LDA gives HfScCu in P4/mmm a formation enthalpy of -0.10 eV/atom.
r2SCAN0 gives Ga4Al2AsSb5 in P3m1 a calculated E_g of 1.18 eV.
HSE06 predicts that CuInSiGeO6 in R3 has a V/N of 9.3 Å3/atom.
MACE-MPA-0 (machine-learned potential) predicts that Mg2As2S4BrCl in Cm has a lowest ω_opt(Γ) (< 0 if imaginary) of 44.61 cm^-1.
r2SCAN+D3(BJ) predicts that CdCl2 in R-3m has a largest normal-mode wavenumber at the simulation cell's Brillouin-zone center of 243.6 cm^-1.
PBEsol predicts that LiFeF4 in I-4 has a C11 of 9.01 GPa, a C12 of -4.07 GPa, a C13 of 1.39 GPa, a C33 of 7.49 GPa, a C44 of 0.13 GPa and a largest on-site spin moment of 3.829 μ_B.
PET-OMat-S+D3(BJ) (machine-learned potential) predicts that CuGaSeTe in I212121 (under biaxial strain of +2.4% in the (100) plane) has a lowest ω_opt(Γ) (< 0 if imaginary) of 51.20 cm^-1.
PBEsol predicts that TaWCN in Pm has a θ_D^el of 628.5 K.
rev-vdW-DF2 predicts that Al2BiSe in R-3m has a V/N of 23.9 Å3/atom.
r2SCAN predicts that PdNi2Al in P4/mmm (at 2.5 GPa) has a lowest ω_opt(Γ) (< 0 if imaginary) of 160.6 cm^-1.
M08-HX gives Al4PAs2Sb in R3m a calculated direct gap E_g,dir of 3.609 eV.
HSE06 predicts that VTaSi in P4/nmm has a density of states N(E) averaged over approximately E_F ± 0.2 eV of 0.513 states/eV per atom.